transition-state theory on rev-vdW-DF2//r2SCAN+rVV10 run on hydroxylated (101) surface of α-cristobalite SiO2 with 4.9 single silanol groups nm⁻², etch step (*O)3Si(OH) + HF(g) → (*O)2SiF(OH) + *OH (HF breaking the Si-O back bond, with a neighbouring group of the surface as the proton's relay), 1.63 nm² cell (remark: r2SCAN+rVV10 missed its lab check on barriers; a lower path may exist) finished: log10 r (r in s⁻¹ per free site) from the gas phase at 1 Torr, 25 °C = -22.3, log10 r (r in s⁻¹ per free site) from the gas phase at 1 Torr, 250 °C = -12.0, log10 r (r in s⁻¹ per free site) from the gas phase at 1 Torr, 600 °C = -6.5, log10 k_ads→TS (s⁻¹) at 25 °C, adsorbed state as reactant = -22.2, log10 k_ads→TS (s⁻¹) at 250 °C, adsorbed state as reactant = -7.5, log10 k_ads→TS (s⁻¹) at 600 °C, adsorbed state as reactant = 0.2